{"formula": "GaAl4P2As3", "sg": "I-4m2", "xc": "LDA", "computed bandgap [eV]": 1.44}
{"formula": "Ti3MoNi2", "sg": "P4/mmm", "xc": "HSE06", "computed bandgap [eV]": 0.00}
{"formula": "La5ScO9", "sg": "Cm", "xc": "HSE06", "computed bandgap [eV]": 5.29}
{"formula": "Li2Ba2ZrSeS4", "sg": "C2/m", "xc": "LDA", "computed bandgap [eV]": 0.52}
{"formula": "NaBC", "sg": "P63/mmc", "case": "-3% isotropic strain within the (0001) plane", "xc": "r²SCAN+D3(BJ)-ATM", "computed bandgap [eV]": 0.92}
{"formula": "Ga2Al3As5", "sg": "C2", "xc": "HSE06", "computed bandgap [eV]": 2.11}
{"formula": "YScCu", "sg": "P4/nmm", "xc": "r2SCAN", "computed bandgap [eV]": 0.00}
{"formula": "MgAg2SiTe4", "sg": "I-42m", "case": "-1% isotropic strain within the (100) plane", "xc": "WC", "computed bandgap [eV]": 0.53}
{"formula": "BaPtZn", "sg": "P63/mmc", "case": "-1% [11-20] uniaxial strain", "xc": "HSE06", "computed bandgap [eV]": 0.00}
{"formula": "Ti3Cu2", "sg": "I4/mmm", "case": "at p = 4 GPa", "xc": "HSEsol", "computed bandgap [eV]": 0.00}
{"formula": "Cd2Zn2SeTe3", "sg": "Cm", "xc": "HSE06", "computed bandgap [eV]": 1.48}
{"formula": "CaSr3S4", "sg": "P4/mmm", "case": "+3% isotropic strain within the (100) plane", "xc": "HSE06", "computed bandgap [eV]": 3.40}
{"formula": "Li2GeS3 (lithium metathiogermanate)", "sg": "Imm2", "xc": "HSE06", "computed bandgap [eV]": 2.35}
{"formula": "Al3BN2Sb2", "sg": "P3m1", "xc": "rMS-RPBEl", "computed bandgap [eV]": 0.00}
{"formula": "2H-tantalum(IV) sulfide", "xc": "HSEsol+SOC", "computed bandgap [eV]": 0.00}
{"formula": "C5N4", "sg": "R3c", "case": "at p = 1 GPa", "xc": "r²SCAN-L", "computed bandgap [eV]": 5.88}
{"formula": "BeAg2TiS4", "sg": "I-42m", "xc": "r²SCAN+rVV10", "computed bandgap [eV]": 1.14}
{"formula": "Ba2SrF6", "sg": "Immm", "xc": "optB88-vdW", "computed bandgap [eV]": 6.64}
{"formula": "SnGe3SeTe3", "sg": "Pm", "case": "-1.5% (001) biaxial strain, out-of-plane dimension fixed", "xc": "r²SCAN+rVV10+SOC", "remark": "doubtful: the gap is so narrow that the bands may be crossed or inverted", "computed bandgap [eV]": 0.04}
{"formula": "AlN (aluminum nitride)", "case": "-3.6% (10-10) biaxial strain, out-of-plane dimension fixed", "xc": "TPSSh", "computed bandgap [eV]": 5.61, "experiment": "unstrained AlN (adamantine, P63mc): band gap = 6.2 eV (300 K)"}
{"formula": "BaSrCdTeO6", "sg": "Cm", "xc": "r2SCAN", "computed bandgap [eV]": 2.26}
{"formula": "CdZn2Se3", "sg": "Cc", "xc": "GW (G₀W₀@PBEsol)", "computed bandgap [eV]": 1.71}
{"formula": "SrLu2Se4", "sg": "Fd-3m", "xc": "HSE06", "computed bandgap [eV]": 3.31}
{"formula": "Bi3Sb2Te", "sg": "P-3m1", "xc": "TM", "computed bandgap [eV]": 0.00}
{"formula": "LaAgCdSb2", "sg": "P3m1", "xc": "SCAN+rVV10", "computed bandgap [eV]": 0.36}
{"formula": "LiFeZr2O6", "sg": "R3", "xc": "evGW0@r²SCAN", "computed bandgap [eV]": 4.69}
{"formula": "MoSiGe", "sg": "P3212", "case": "+0.75% biaxial strain in the (0001) plane", "xc": "r2SCAN", "remark": "doubtful: the gap is so narrow that the bands may be crossed or inverted", "computed bandgap [eV]": 0.12}
{"formula": "In3Al2PSb4", "sg": "R3m", "case": "+3% (0001) biaxial strain, out-of-plane dimension fixed", "xc": "PBE0", "computed bandgap [eV]": 0.67}
{"formula": "Ba2NiAuAs2", "sg": "P-6m2", "xc": "r2SCAN", "computed bandgap [eV]": 0.00}
{"formula": "alpha-O", "sg": "C2/m", "case": "at 3 GPa", "xc": "rVV10", "computed bandgap [eV]": 0.51}
{"formula": "BeO", "sg": "P42/mnm", "case": "+0.5% uniaxial strain along [001]", "xc": "r2SCAN", "computed bandgap [eV]": 8.02, "experiment": "unstrained BeO (P63mc): band gap = 10.6 eV"}
{"formula": "K2O (potassium monoxide)", "sg": "Pnma", "xc": "HSE06", "computed bandgap [eV]": 3.69}